Simulation summary

Crystal  System  Method  Remark  Vacancy migration energy by exchange with an adjacent Ru atom [eV]
a vacancy of Ru in amorphous Ru80P20  mean over sites  r²SCAN  not checked against measurements; a learned potential made the glass; sites were chosen for an easy hop of the host's atom  0.98
amorphous Ru46W28N26 with an Ru vacancy  mean over sites  r²SCAN  not checked against measurements; a learned potential made the glass; only 2 sites gave a value; sites were chosen for an easy hop of the host's atom  0.89